CrNiF6 in R-3 by GGA-PBEsol → net spin moment 0.00 μB per atom
Mn3 S2 Te2 Zn1 in Pm, +2.4% shear, axes [001] and [010] by r²SCAN → net spin moment 0.00 μB per atom
Co3 Pt1 Sr2 in R$\bar{3}$m by GGA-PBEsol → net spin moment 0.64 μB per atom
Cs2 F5 Ni1 in P4/mmm, -2.4% [001] uniaxial strain by sX-LDA → net spin moment 0.00 μB per atom